First-principles data

Within DFT-r2SCAN, diffusion of Ge along the Σ11 (113)[1-10] symmetric tilt GB in fcc Ir (remark: this method missed its lab check) is found to have an energy difference between substitutional Ge and the most stable state of Ge there of 0.00 eV and a ΔE(Ge_Ir–V_Ir) vs. the lowest-energy Ge configuration there of 1.00 eV.